First-principles data

PBEsol predicts that In substituting for Si (8-fold site) in BaPd6Si4 (P-6m2) (1 in 12) has a mean density of states in a window of roughly ±0.4 eV centred on E$_F$ of 0.422 states/eV per atom.
r²SCAN predicts that a (100) slab of tetragonal SrIrCoB$_2$ (I$\bar{4}$m2) (3.7 Å film) has an E$_{surf}$ of 1.90 J m-2.
PBEsol predicts that a Te$_{\mathrm{i}}$ (q = 0) center in trigonal SnTe$_2$ (P$\bar{3}$m1) (27-atom cell) (remark: doubtful: the cell, or its vacuum, may be too small for this result) has a mean density of states in a window of roughly ±0.4 eV centred on E$_F$ of 0.545 states/eV per atom.
PBEsol gives tetragonal Mn$_4$Co$_3$Ni (P4/mmm) a formation enthalpy of 0.04 eV per atom.
optB86b-vdW predicts that a (10$\bar{1}$0) slab of trigonal Rh$_7$Co$_2$ (P$\bar{3}$1m) (7.9 Å film) (remark: not the ground state) has a net magnetization of 0.55 μB/atom.
PBEsol predicts that tetragonal Sc$_3$AlAs$_4$S$_{16}$ (I$\bar{4}$) (remark: doubtful) has a hole conductivity effective mass (directional harmonic mean) of 1.171 m₀.
PBEsol gives a Cd$_{\mathrm{Ga}}$ center in tetragonal Pt$_4$GaSn (P4/mmm) (1 in 4) an energy of substitution of 2.10 eV.
HISS predicts that a (001) slab of monoclinic Na$_2$Li$_2$IrO$_4$ (C2/m) (18.0 Å film) has a highest spin moment of any atom of 0.639 Bohr magnetons.